Calculated properties

Within RPBE, a (001)-oriented In₅RhMg₂ surface (space group #123) (remark: relaxed again to a volume 8% larger than its try's) is found to have an E_ad of H using RPBE of 0.76 eV, an energy of adsorption of OH (GGA-RPBE) of 0.36 eV and a RPBE adsorption energy difference ΔE_H − ΔE_OH of 0.40 eV. a (010)-oriented Ga₃AgMg₆ surface (space group #11) was studied in RPBE, where its E_ad of H using RPBE equals -0.13 eV. a (0001)-oriented InMg₅ surface (space group #155) was studied in RPBE, where its E_ad of H using RPBE equals 0.05 eV. Within RPBE, a (130)-oriented Hf₄LaN₆ surface (space group #63) is found to have an E_ad of H using RPBE of -0.296 eV. Within RPBE, a (113)-oriented SnAg₅Pd₆ surface (space group #47) is found to have an E_ad of H using RPBE of -0.37 eV. Within RPBE, a (011̄1)-oriented GaGeSb surface (space group #164) (remark: relaxed again to a volume 9% larger than its try's) is found to have an E_ad of H using RPBE of -0.36 eV. Within RPBE, the (001) surface of Zr4Ga3Ge (space group Pmm2) is found to have an E_ad of H using RPBE of -0.341 eV. The (10-10) surface of La3CuGeS7 (space group P63) was studied in RPBE, where its E_ad of H using RPBE equals 0.43 eV. a (112̄0)-oriented SnPbTeSe surface (space group #160) was studied in RPBE (remark: relaxed again to a volume 10% larger than its try's), where its E_ad of H using RPBE equals 1.09 eV. a (105)-oriented Pt₂Fe₃ surface (space group #139) was studied in RPBE, where its E_ad of H using RPBE equals -0.50 eV. a (012)-oriented Ni₄Ge₃Si surface (space group #11) was studied in RPBE, where its E_ad of H using RPBE equals -0.43 eV, its E_ad of Cl using RPBE equals -1.25 eV and its RPBE adsorption energy of H relative to that of Cl equals 0.82 eV. Within RPBE, a (112)-oriented Ga₂Cu₂Dy surface (space group #129) is found to have an E_ad of H using RPBE of -0.378 eV, an energy of adsorption of CO (GGA-RPBE) of -0.75 eV and a RPBE adsorption energy difference ΔE_H − ΔE_CO of 0.38 eV. a (0001)-oriented Sn₂Bi₂Te₅ surface (space group #164) was studied in RPBE, where its E_ad of H using RPBE equals 1.31 eV. a (100)-oriented FeMn surface (space group #51) was studied in RPBE (remark: relaxed again to a b axis 7% shorter than its try's), where its E_ad of H using RPBE equals -0.573 eV. a (112̄0)-oriented AlZnSbTe surface (space group #160) was studied in RPBE, where its E_ad of H using RPBE equals 0.46 eV. The (211) surface of Fe3CoB4 (space group Amm2) (slab: large) was studied in RPBE, where its E_ad of H using RPBE equals -0.17 eV, its energy of adsorption of CO (GGA-RPBE) equals -1.27 eV and its RPBE adsorption energy difference ΔE_H − ΔE_CO equals 1.11 eV. a (112̄0)-oriented Al₅Co₂ surface (space group #194) was studied in RPBE, where its E_ad of H using RPBE equals -0.25 eV. Within RPBE, a (101̄4)-oriented ZrHfN₂ surface (space group #166) is found to have an E_ad of H using RPBE of -0.247 eV. Within RPBE, a (0001)-oriented PbMg₂N surface (space group #194) is found to have an E_ad of H using RPBE of -0.30 eV. a (110)-oriented MoNb₂Ti surface (space group #225) (slab: large) was studied in RPBE, where its E_ad of H using RPBE equals -0.88 eV, its energy of adsorption of OH (GGA-RPBE) equals -1.749 eV and its RPBE adsorption energy difference ΔE_H − ΔE_OH equals 0.87 eV. Within RPBE, the (130) surface of Zr4GaN2 (space group Cmcm) is found to have an E_ad of H using RPBE of -1.223 eV. Within RPBE, a (110)-oriented AlMnCo₂ surface (space group #225) (slab: large) is found to have an E_ad of H using RPBE of -0.78 eV, an E_ad of S using RPBE of -2.408 eV and a RPBE adsorption energy of H relative to that of S of 1.63 eV. a (100)-oriented NiMoWP₃ surface (space group #12) was studied in RPBE, where its E_ad of H using RPBE equals -0.38 eV, its E_ad of N using RPBE equals 0.09 eV and its RPBE adsorption energy of H relative to that of N equals -0.467 eV. Within RPBE, the (100) surface of YCrO3 (space group Pnma) is found to have an E_ad of H using RPBE of -0.07 eV.